Calculated properties

r2SCAN meta-GGA run on trigonal Ga3PAsSb (P3m1) finished: lowest optical phonon at the zone centre (negative if imaginary) = 50.34 cm⁻¹, mean lattice thermal conductivity at 300 K = 22.56 W/(m K), lattice thermal conductivity across the c axis at 300 K = 24.43 W/(m K), lattice thermal conductivity along the c axis at 300 K = 18.81 W/(m K), mean lattice thermal conductivity at 300 K with a single isotope of each element = 23.09 W/(m K)